Calculated properties

compound, symmetry, functional, states at Fermi level with spin-orbit coupling [per eV per atom]
Nb4CTe5, C2/m, r2SCAN, 0.30
La2RhPt3Ge4, P-4m2, r2SCAN, 0.55
ErAu, Pm-3m, r2SCAN, 0.46
Lu2ReB6, Pbam, r2SCAN, 0.17